crystal & space group & functional & result \\
\hline
NaLiAuIn & F-43m, #216 & r2SCAN & density 7.43 g/cm³; cohesive energy 2.49 eV/atom; states at Fermi level 0.336 per eV per atom \\
Na₃Ti₂O₂(PO₄)₂F & Fmm2, #42 & r2SCAN & mean lattice thermal conductivity with one isotope of each element at 300 K by the Boltzmann equation in r2SCAN 2.11 W/(m K); share of the heat-carrying phonons' scattering that is by four-phonon collisions at 300 K by the Boltzmann equation in r2SCAN 20 % \\